binary-encounter-Bethe (BEB) theory on G0W0 levels//ωB97X-D3(BJ) predicts that gaseous Hf(MeCp)(NMe2) (name: (dimethylamido)(methylcyclopentadienyl)hafnium) (remark: not checked against measurements; a ground state's spin is unsure; spin-contaminated) has a 8 eV total electron ionisation (EI) cross-section of 1.34 Å², a 10 eV total electron ionisation (EI) cross-section of 3.14 Å², a 12 eV total electron ionisation (EI) cross-section of 5.12 Å², a 15 eV total electron ionisation (EI) cross-section of 8.51 Å², a 20 eV total electron ionisation (EI) cross-section of 15.0 Å² and a 30 eV total electron ionisation (EI) cross-section of 23.6 Å².